Task: estimate the DFT-r2SCAN result for Pt (platinum) [No. 225] (in shear on (110) along [001], other stresses relaxed) (remark: a lower, probably false magnetic state was set aside).
Answer: strain normal to the plane (at 1.4% shear strain) 0.0 % and strain normal to the plane (at 3.5% shear strain) -0.2 %

Task: estimate the DFT-r2SCAN result for ordered Sb-for-As substitution (1 per 4 As sites) in GaAs (gallium arsenide) [No. 216] (neutral Ga4As3Sb cell of symmetry P-43m, in shear on (111) along [11-2], other stresses relaxed).
Answer: strain normal to the plane (at 1.4% shear strain) 0.0 %, strain normal to the plane (at 3.5% shear strain) 0.0 %, strain normal to the plane (at 7% shear strain) 0.0 %, strain normal to the plane (at 10.5% shear strain) 0.1 %, strain normal to the plane (at 14% shear strain) 0.2 % and strain normal to the plane (at 17.5% shear strain) 0.2 %

Q: What does DFT-r2SCAN give for SiC (silicon carbide) [No. 186] (4H polytype, in shear on (11-22) along [11-2-3], other stresses relaxed)?
A: The strain normal to the plane (at 35% shear strain) is 16.5 %.

Task: estimate the DFT-r2SCAN result for Ge (germanium) [No. 227] (in biaxial tension in (111), equal strains in the plane, free along its normal).
Answer: strain normal to the plane (at 0.8% biaxial strain) -0.3 %, strain normal to the plane (at 2% biaxial strain) -0.7 %, strain normal to the plane (at 4% biaxial strain) -1.3 %, strain normal to the plane (at 6% biaxial strain) -1.9 %, strain normal to the plane (at 8% biaxial strain) -2.6 % and strain normal to the plane (at 10% biaxial strain) -3.1 %